With DD-PBE0 on HSE06 geometries, we obtain for a pair made of a zinc-on-gallium substitution and a zinc-on-gallium substitution (Zn_{Ga}–Zn_{Ga}) in hexagonal GaN (charge -1, spin 1/2, about Cs symmetry, nucleus: Ga with 4 N at 1.92 to 1.95 Å, 1.92 Å from the atom with the most spin) a ⁶⁹Ga quadrupolar coupling constant C_Q of -6.07 MHz and a spin-up minus spin-down electron count in the atom's Voronoi cell of -0.004 electrons.
Calculations on a bismuth-on-gallium substitution (Bi_{Ga}) in beta-Ga2O3 (charge +1, spin 1/2, on the Ga site with 6 O at a mean 2.00 Å, about Cs symmetry, nucleus: Ga with 4 O at 1.81 to 1.85 Å, 3.44 Å from the atom with the most spin, mean of 2 alike) with HSE06 yield a ⁶⁹Ga quadrupolar coupling constant C_Q of -25.7 MHz, an asymmetry of the EFG tensor of 0.77, a spin-up minus spin-down electron count in the atom's Voronoi cell of 0.004 electrons, a s contribution to the site's PAW-sphere spin magnetisation of 0.001 electrons, an integrated p spin density inside the atomic PAW sphere of 0.001 electrons and a d contribution to the site's PAW-sphere spin magnetisation of 0.002 electrons.